Compound  System  Functional  Remark  -3/-4 CTL relative to the Si₀.₅Ge₀.₅ VBM [eV]
germanium vacancy close to the interface between SiO₂ and Si₀.₅Ge₀.₅(001) strained to the Si lattice constant  9.0 Å deep in Si₀.₅Ge₀.₅ from interface 2, site coordinated by 2 Ge and 2 Si  DFT-r2SCAN  one site in one model; one charge is only metastable; the defect moves or rebonds away from this site; the same calculation in HSE06 missed its lab check  1.02